Calculations on ordered Sn0.25Si0.75O2 (space group Immm) with DFT-PBEsol yield a m_h* (harmonic average over directions) of 1.316 m₀, a modulus of rigidity (Hill average) of 149.4 GPa, a polycrystalline Young's modulus (Hill) of 375.2 GPa, a largest normal-mode wavenumber at the simulation cell's Brillouin-zone center of 911.7 1/cm, an isotropic Poisson ratio (VRH) of 0.256 and an aggregate compressional wave velocity V_P of 9.428 km s⁻¹.
Calculations on a two-dimensional structure of LiSnBr3 (space group Cmc21) (2 ML) with vdW-DF2 yield a m_h* (harmonic average over directions) of 1.423 m₀.
With vdW-DF2, we obtain for Cs3TcO4 (space group I-42m) (remark: doubtful) a m_h* (harmonic average over directions) of 5.234 m₀.
Calculations on Li4Si2TeSe4S (space group Cm) with DFT-PBEsol yield a m_h* (harmonic average over directions) of 1.226 m₀, a modulus of rigidity (Hill average) of 12.23 GPa, a polycrystalline Young's modulus (Hill) of 32.37 GPa, a largest normal-mode wavenumber at the simulation cell's Brillouin-zone center of 462.5 1/cm, an energy relative to the composition-weighted average of Li2SiSe2S and Li2SiTeSe2 in their Cmc21 forms of 10.67 meV/atom and an isotropic Poisson ratio (VRH) of 0.323.
With DFT (r2SCAN), we obtain for AgAu2VSe4 (space group P-42m) a m_h* (harmonic average over directions) of 0.430 m₀.
With HISS, we obtain for a two-dimensional structure of CoSb2O3Br2 (space group P-1) (2 ML) (remark: not the ground state) a m_h* (harmonic average over directions) of 1.008 m₀ and a largest single-site spin moment (m_max) of 2.643 Bohr magnetons.
Calculations on B4PAs2Sb (space group Cm) with EV93 yield a m_h* (harmonic average over directions) of 0.253 m₀.
Calculations on Li2AgVS3Se (space group Cm) with DFT (r2SCAN) (remark: doubtful) yield a m_h* (harmonic average over directions) of 1.385 m₀.
Calculations on a two-dimensional structure of ordered In0.5Ga0.5Se (space group C2/m) (2 ML) with rev-vdW-DF2 yield a m_h* (harmonic average over directions) of 2.645 m₀.
Calculations on Na2CdSiSe4 (space group I-42m) with DFT-PBEsol yield a m_h* (harmonic average over directions) of 0.875 m₀, a modulus of rigidity (Hill average) of 12.55 GPa, a polycrystalline Young's modulus (Hill) of 32.99 GPa, an elastic stiffness constant C11 of 39.51 GPa and an elastic stiffness constant C12 of 25.18 GPa.
With DFT (LDA), we obtain for ordered Mg0.4Cd0.6S0.2Se0.8 (space group R3m) a m_h* (harmonic average over directions) of 0.324 m₀.
With HISS, we obtain for BaVF6 (space group R-3m) (remark: doubtful) a m_h* (harmonic average over directions) of 5.624 m₀.
With r²SCAN-L, we obtain for ScBi2SbSe6 (space group Cm) a m_h* (harmonic average over directions) of 0.691 m₀.
Calculations on a sheet of SnTeS4 (space group Pmn21) (1 layer) with TPSS yield a m_h* (harmonic average over directions) of 0.511 m₀.
Calculations on KAg2VO4 (space group I-42m) with LAK yield a m_h* (harmonic average over directions) of 1.308 m₀.
With rVV10, we obtain for Ca2SCl2 (space group P-3m1) (remark: doubtful) a m_h* (harmonic average over directions) of 0.979 m₀.